DFT results

1. bare Ru(0001), reaction CoCp(CO)2 → Co(C5H5)(CO)* + CO* (CoCp(CO)2 = dicarbonyl(cyclopentadienyl)cobalt) at a full inhibitor layer of acetic acid (bound by AcOH → C2H3O2* + ½ H2; 7.6 per nm²), 1.57 nm² cell: rev-vdW-DF2//r2SCAN+rVV10 (remark: not checked against measurements; from a constrained structure, not a true saddle; its electronic state is in doubt; the inhibitors move aside, over an unknown barrier) transition-state energy relative to the separated reactants 6.53 eV, activation energy from the adsorbed state 6.91 eV
2. clean Cu(111) surface, reaction HfCl4 → HfCl3* + Cl* at a full inhibitor layer of 1,3-diisopropylimidazol-2-ylidene (bound by IiPr → IiPr*; 1.3 per nm²), less one molecule per cell,, 1.48 nm² cell: rev-vdW-DF2//r2SCAN+rVV10 (remark: not checked against measurements) transition-state energy relative to the separated reactants -0.92 eV, activation energy from the adsorbed state 0.19 eV, increase in TS energy caused by the inhibitor, relative to the uninhibited surface, each at its best site -0.28 eV, ΔE_rxn (separated reactants → adsorbed products) -1.00 eV
3. AlN(0001), with NH2 on three in four of the top Al atoms and NH3 on the rest, carrying the product of N-H* + Ru(cymene)(chd) → N-Ru(cymene)(chd·H)*, reaction Ru(cymene)(chd·H)* + H2 → Ru(chd·H)(H2)* + cymene (with the co-reactant's H-H bond parted), 1.00 nm² cell: HSE06-D3(BJ)//r2SCAN+rVV10 (remark: not checked against measurements; a lower path may exist; crowded by its periodic images; the ligand could probably leave far faster unaided; the polar slab has an unscreened field; the precursor's own reaction is doubtful; the reference surface relaxed to a lower form) transition-state energy relative to the separated reactants -0.10 eV
4. amorphous Al2O3 surface with 7.2 F atoms per nm², reaction Hf(NEtMe)4 → Hf(NEtMe)3* + NEtMe* (Hf(NEtMe)4 = tetrakis(ethylmethylamido)hafnium), 2.22 nm² cell: rev-vdW-DF2//r2SCAN+rVV10 (remark: r2SCAN+rVV10 missed its lab check on barriers; one patch of a glass that a learned potential made; the slab has a lower form) transition-state energy relative to the separated reactants -1.81 eV
5. native cobalt oxide, modelled as wurtzite CoO(0001) with 5.7 bridging OH/nm², reaction O-H* + Ru(tmm)(CO)3 → O-Ru(CO)3(tmm·H)* (Ru(tmm)(CO)3 = tricarbonyl(trimethylenemethane)ruthenium) at a full inhibitor layer of aniline (bound by aniline + OH* → C6H6N* + H2O; 3.6 per nm²), less one molecule per cell,, 1.40 nm² cell: optB88-vdW//r2SCAN+rVV10 (remark: not checked against measurements; a higher saddle may lie on the way; an unconfirmed saddle; this method nearly closes the oxide's gap) transition-state energy relative to the separated reactants 0.08 eV, activation energy from the adsorbed state 0.88 eV, increase in TS energy caused by the inhibitor, relative to the uninhibited surface, each at its best site -0.09 eV
6. amorphous SiO2 with 4.1 OH per nm², reaction O-[C3H9Si]* + AlHMe2 → O-AlHMe* + [C3H9Si]Me (AlHMe2 = hydridodimethylaluminium) at a full inhibitor layer of (dimethylamino)trimethylsilane (bound by SiMe3(NMe2) + H* → SiC3H9* + C2H7N; 2.8 per nm²), less one molecule per cell,, 1.45 nm² cell: HSE06-D3(BJ)//r2SCAN+rVV10 (remark: not checked against measurements; one patch of a glass that a learned potential made; the slab has a lower form) transition-state energy relative to the separated reactants 0.72 eV, activation energy from the adsorbed state 1.70 eV, ΔE_rxn (separated reactants → adsorbed products) -0.45 eV, ΔE, separated reactants → separated products -0.42 eV
7. Ru(0001) surface covered by disordered RuO2 with 3.8 OH/nm² (Ru native-oxide model), reaction [C2H3O2]* + Ru(EtCp)2 → EtCp* + [C2H3O2]Ru(EtCp)* (Ru(EtCp)2 = bis(ethylcyclopentadienyl)ruthenium) at a full inhibitor layer of acetic acid (bound by AcOH + OH* → C2H3O2* + H2O; 3.8 per nm²), less one molecule per cell,, 1.57 nm² cell: r2SCAN+rVV10 (remark: not checked against measurements; from a constrained structure, not a true saddle; one patch of a glass that a learned potential made; the reference layer relaxed to a lower form) transition-state energy relative to the separated reactants 1.35 eV, activation energy from the adsorbed state 2.34 eV
8. monoclinic ZrO2(-111), hydroxylated (4.5 bridging OH per nm²), reaction Ru(acac)3 → Ru(acac)2* + acac* (Ru(acac)3 = tris(acetylacetonato)ruthenium), 1.33 nm² cell: HSE06-D3(BJ)//r2SCAN+rVV10 (remark: r2SCAN+rVV10 missed its lab check on barriers) transition-state energy relative to the separated reactants -0.67 eV